{"compound": "Bi2VO5", "space_group": "Cmc21", "method": "r2SCAN", "max. atomic spin moment ms [μB]": 0.870}